r2SCAN+rVV10 gives bare m-HfO2(001) in a rearranged geometry after 1:2 exchange of oxygen for chlorine at 5.7 O sites/nm² (1.05 nm² supercell) (remark: a rebuilt layer, which a real surface needn't reach) a Q_Bader (mean) of added Cl bound to 2 Hf of -0.68 e and a mean length of the Cl-Hf bonds formed by added Cl with Hf coordination number 2 of 2.584 Å.